Calculated properties

tetragonal Al$_{2}$SbAs [P$\bar{4}$m2, #115], C$_{Sb}$ center, at the allowed chemical potentials that minimize its formation energy by r²SCAN+rVV10 with HSE06 band edges => formation energy with the Fermi level at midgap 1.13 eV
YAG (YAG) by r²SCAN => minimum Al–O interatomic distance 1.77 Å, minimum Y–O interatomic distance 2.31 Å
orthorhombic gallium aluminum nitride Ga$_{2}$AlN$_{3}$ [Imm2, #44], (100) surface plane, Ga$_{2}$AlN$_{3}$ termination above Ga$_{2}$AlN$_{3}$ by r²SCAN => displacement of surface nitrogen atoms away from the middle of the slab 0.01 Å, displacement of surface gallium atoms away from the middle of the slab -0.19 Å, displacement of surface aluminum atoms away from the middle of the slab -0.21 Å
tetragonal cadmium zinc selenide CdZnSe$_{2}$ [I$\bar{4}$2d, #122], neutral V$_{Se}$ center, μ_Se at the Se-rich limit by r²SCAN+rVV10 => defect formation energy (no ionic relaxation) 4.25 eV, total magnetic moment change ΔM 0.0 μB
trigonal aluminum vanadium oxide Al$_{4}$V$_{2}$O$_{9}$ [P$\bar{3}$c1, #165] by r²SCAN+U => E_above_hull 36 meV atom⁻¹, mass density 4.31 g/cm^3
orthorhombic intermetallic ScPtZn$_{2}$ [Pmmn, #59], (010) surface plane, a half-occupied layer of ScPt termination above Zn by r²SCAN => vacuum work function 3.68 eV
orthorhombic cesium cadmium tin selenide Cs$_{2}$CdSn$_{3}$Se$_{8}$ [P2$_{1}$2$_{1}$2$_{1}$, #19], V$_{Se}$ center, Wyckoff position 4a (0.03, 0.87, 0.46) by r²SCAN+rVV10 with HSE06 band edges (remark: further charges may be stable) => ZPL energy for electron capture by the +1 charge state 1.71 eV, relaxation energy E$_{rel}$ (electron capture, initial charge +1) 0.77 eV, mean phonon energy E$_{ph}$ for capture of an electron by the +1 charge state 14 meV, Huang–Rhys factor S (lower bound, electron capture, q = +1) 54.2, classical nonradiative multiphonon (NMP) barrier for electron capture in charge state +1 0.29 eV, PL peak position for radiative electron capture by the +1 charge state 0.94 eV
Ag2CuAsSe4 [I-4], Ag vacancy, site 2a at 0 0 0, in the growth that favours it most by r²SCAN+rVV10 with HSE06 band edges => formation energy with the Fermi level at midgap 0.10 eV